Simulation summary

transition-state theory on PBE0-D3(BJ) gives the gas-phase reaction Hf(OMe)4 → HfH(OMe)3 + HCHO (remark: not checked against measurements; the saddle lies below the separated products) a lg(k∞/s⁻¹) at T = 200 °C of -12.4, a lg(k∞/s⁻¹) at T = 300 °C of -7.7 and a lg(k∞/s⁻¹) at T = 400 °C of -4.3. r2SCAN gives an In atom (bonded to 5 O; 3.73 Å from the defect) at an O vacancy holding two H (charge 0; as two H on metals; the missing O was bonded to 1 In, 1 Ga and 1 Zn; nearest metals Ga at 1.9 Å, Zn at 2.3 Å, In at 2.5 Å, Ga at 2.8 Å and Ga at 3.1 Å) in InGaZnO4 with an amorphous structure (remark: such values missed their lab check, which had only other elements; a learned potential made the glass; includes a lasting rearrangement of the glass) a ¹¹⁵In quadrupolar coupling constant C_Q of 236 MHz and an electric-field-gradient (EFG) asymmetry η of 0.54. r2SCAN+rVV10 predicts that one Ne atom in bridged organosilica glass (SiCOH) with 25% CH2 and 75% O bridges (simulated as Si32C16O48H32) (at one cell's lowest site, centred 2.75 Å from the nearest atom of the undisturbed glass, closest contact Ne to H 2.76 Å) (remark: not checked against measurements; the glass is a bond-switching model) has a ΔE_sol (free gas → dissolved state, negative if exothermic) of -0.14 eV and a solution-energy zero-point correction ΔE_ZPE of 0.01 eV. r2SCAN+rVV10 gives the reaction O-H* + MoCl5 → O-MoCl4* + HCl at a full inhibitor layer of methanesulfonic acid (bound by MeSO3H + OH* → CH3SO3* + H2O; 3.6 per nm²), less one molecule per cell, on amorphous Al2O3 surface with an OH density of 7.2 nm⁻² (1.11 nm² cell) (remark: one patch of a glass that a learned potential made; the slab has a lower form) a transition-state H–Cl distance (reacting atoms) of 1.49 angstrom, a transition-state Mo–O distance (reacting atoms) of 1.87 angstrom, a transition-state O–H distance (reacting atoms) of 1.28 angstrom and a transition-state Mo–Cl distance (reacting atoms) of 2.83 angstrom. transition-state theory on HSE06-D3(BJ)//r2SCAN+rVV10 gives the reaction Si-H* + TiI4 → Si-I* + TiHI3 on Si(100)-(2×1), with one H on each dimer atom (1.18 nm² cell, gas at 10 Pa) (remark: not checked against measurements) a k_B T² d ln k_des/dT for the gaseous product at 250 °C of 1.03 eV and a log10 k_des (k_des in s⁻¹) for the gaseous product at 250 °C of 8.5. rev-vdW-DF2 gives an ordered monolayer of the phosphonic acid C11H23O3P (R-PO(OH)2 → RPO3H* + ½ H2, R = undec-10-enyl) on bare Mo(110) surface (3.58 molecules per nm², 1 per cell) (remark: this kind of calculation missed its lab check; such tilts were far too large) a tail tilt angle θ from the surface normal of 52 degrees. PBE0-D3(BJ) predicts that the gas-phase reaction Zn(C2H5)Br → ZnHBr + C2H4 (remark: not checked against measurements) has a heat of reaction, ΔH, at 298 K of 121.0 kJ mol⁻¹ and a reaction entropy at 298 K and 1 bar of 134 J/(mol K). optB86b-vdW on r2SCAN geometries predicts that iridium impurity atoms dissolved in cubic Rh (space group Fm-3m) (remark: the same calculation in r2SCAN missed its lab check on differences between solutes) has an equilibrium vacancy-mechanism diffusion activation energy Q, measured from its lowest-energy site of 4.28 eV. transition-state theory on r2SCAN+rVV10 gives the reaction P-O + NH3 → P-NH2 + H-O of one molecule with one P-O bond in PSG with a cation fraction P/(P + Si) of 1/9 (model Si32P4O74) (at one 1.58 Å bond picked for a low transition state, with the attacked P bonded to 4 O, and the leaving O to 2 P at an angle of 132° to the bond) (remark: not checked against measurements; the glass is a bond-switching model; other bonds change too; may be several orders of magnitude too high; rough, as the saddle's unstable mode wasn't resolved; no tunnelling or back reaction) a log₁₀ of the pseudo-first-order rate constant per bond in s⁻¹, in equilibrium with gas at 1 bar and 25 °C of -20.8. LC-ωPBE-D3(BJ)/SMD//B3LYP-D4 gives the Si(OH)3-OSi(OH)3 + OH⁻ + N(CH3)4⁺ reaction (aqueous, Si-O cleavage, SiO2 cluster model) (3 further explicit waters, etchant at 1 mol/L, its parts already together, associative path) (remark: this method missed its lab check) a ΔG_RC relative to isolated reactants (T = 25 °C) of -33.3 kJ mol⁻¹, a free energy of TS1 with respect to the isolated reactants at 25 °C (Si–O formation with 2 H transfers) of 22.4 kJ mol⁻¹, a ΔG of the adduct intermediate with respect to the separate reactants at 25 °C of -7.5 kJ mol⁻¹, a Gibbs energy of the Si–O cleavage transition state (TS2) at 25 °C measured from the reactants at infinite separation of 15.9 kJ mol⁻¹ and a free energy of the product complex with respect to the isolated reactants at 25 °C of -15.7 kJ mol⁻¹. HSE06-D3(BJ)//r2SCAN+rVV10 with a ωB97M-V cluster correction gives the reaction N-H* + SiHCl3 → N-SiCl3* + H2 (first ligand exchange) on β-Si3N4(0001) slab with 6.0 NH2 and 6.0 NH surface sites per nm² (1.50 nm² cell) (remark: not checked against measurements) an adsorption energy prior to reaction (negative values indicate binding) of -0.72 eV, an E_rxn (non-interacting reactants to non-interacting products) of -1.16 eV, a pre-desorption reaction energy E_rxn (vs. separated reactants) of -1.24 eV and an energy change on desorption of the product molecule (adsorbed → gas) of 0.08 eV. rev-vdW-DF2//r2SCAN+rVV10 predicts that ethylene glycol adsorbed on α-cristobalite SiO2(101) with 4.9 single silanols per nm² (coverage 0.61 per nm², intact) (remark: the same calculation in r2SCAN+rVV10 missed its lab check) has a binding energy to the surface (negative if bound) of -1.00 eV. r2SCAN+rVV10 on rescaled rev-vdW-DF2 geometries predicts that interstitial N in the subsurface of Si-terminated tetragonal WSi2(112) (1.2 N atoms/nm², most stable site up to 2.15 Å deep) (remark: the same calculation in rev-vdW-DF2 missed its lab check on pure metals) has an absorption energy of N relative to NH3(g) − 3/2 H2(g) (negative = exothermic) of 2.18 eV and a ΔE relative to on-surface N of 2.24 eV. PBE0-D3(BJ) predicts that the gas-phase reaction GeMe3(NHMe) → GeMe3 + NHMe has a Ge-N bond length to the leaving ligand in the reactant of 1.847 angstrom, a cumulative Wiberg-Mayer bond order of the leaving ligand to the remaining fragment of 0.86, a relaxed force constant of the breaking bond of 307 N/m, a QTAIM charge of the leaving ligand in the reactant of -0.56 e and an electronic dissociation energy to frozen fragments of 344 kJ mol⁻¹. ωB97M-V/C-PCM//B3LYP-D4 predicts that the aqueous reaction HF + H6O5Si3 (SMILES O[Si]1(O)O[SiH2]O[SiH2]O1) → SiF(OH)2(OSiH2OSiH2OH) (undissociated molecules at 1 mol/L in pure water, no explicit solvent) (remark: checked against only a few measurements) has a free energy of reaction ΔG_r (T = 25 °C) of -19.3 kJ mol⁻¹. HSE06 predicts that a Ca dopant on a Ga site (Ca_Ga) in Ga1 N1 (net spin 1 μB at charge 0 and 0 μB at charge -1) (remark: from an extrapolated curve; such barriers missed their lab check, and real ones can be far lower) has a Marcus-theory energy barrier to electron capture, initial charge 0 of 2.12 eV, a ΔE_b for hole capture, q = -1 (classical, from potential energy curves along the configuration coordinate) of 0.00 eV and a non-radiative hole-capture barrier by Marcus theory, starting from charge state -1 of 0.00 eV.